Computed values

We ran r2SCAN meta-GGA on the (001) facet of ScZr₁₇Cu₆Ga₂Si₂₈S₃ in Amm2, #38 (slab: large) and found that its r2SCAN Ead(CO) is -0.53 eV. We ran r2SCAN meta-GGA on the (110) surface of Hf5Ru8In5 in I4/m and found that its r2SCAN Ead(CO) is -2.48 eV. We ran r2SCAN meta-GGA on the (001) facet of Mg₅Rh₂Pd intermetallic in Immm, #71 and found that its r2SCAN Ead(CO) is -0.58 eV. We ran r2SCAN meta-GGA on Ti2GeSi3 in C2 (remark: −1.76 eV and −1.44 eV on other faces) and found that its r2SCAN Ead(CO) is -1.74 eV. When NiIrSi₄ (nickel iridium silicide) in Aea2, #41 is calculated with r2SCAN meta-GGA (remark: −1.33 eV on another face), the r2SCAN Ead(CO) is -1.04 eV. When the (001) facet of WAl₃ intermetallic in C2/m, #12 (slab: large) is calculated with r2SCAN meta-GGA, the r2SCAN Ead(CO) is -1.14 eV. When the (0001) surface of NiGaGe in R-3m is calculated with r2SCAN meta-GGA, the r2SCAN Ead(CO) is -0.78 eV. When the (0001) facet of Ti₄Ta₂Sn₃C₄ (titanium tantalum tin carbide) in P6₃/mmc, #194 is calculated with r2SCAN meta-GGA, the r2SCAN Ead(CO) is -0.04 eV. When hafnium zirconate (HfZrO₄) in P1̄, #2 is calculated with r2SCAN meta-GGA, the r2SCAN Ead(CO) is -0.47 eV, the r2SCAN Ead(NH₃) is -1.17 eV and the CO adsorption energy minus NH₃ adsorption energy with the r2SCAN meta-GGA functional is 0.70 eV. We ran r2SCAN meta-GGA on the (0001) facet of Ta₃In₂C₂ (tantalum indium carbide) in P6₃/mmc, #194 and found that its r2SCAN Ead(CO) is -0.11 eV. We ran r2SCAN meta-GGA on the (100) surface of CsNb2O4 in Pmm2 (slab: large) and found that its r2SCAN Ead(CO) is -0.21 eV. We ran r2SCAN meta-GGA on the (001) facet of MgPt₄P (magnesium platinum phosphide) in P4/mmm, #123 (slab: large) and found that its r2SCAN Ead(CO) is -0.06 eV.